Computed values

Q: What does HSE give for the As interstitial in HfZrO4 (space group Cmmm, #65) (remark: a lower state may be missing; a charge may not be stable; the carriers may be the host's own; this method missed its lab check)?
A: The q_min (lowest stable charge state) is -5 e.

Task: estimate the DD-RSH-CAM result for vanadium (V, which isn't a vacancy) on Be's site in wurtzite BeO (space group P63mc) (remark: a charge may not be stable; this method missed its lab check).
Answer: q_min (lowest stable charge state) -4 e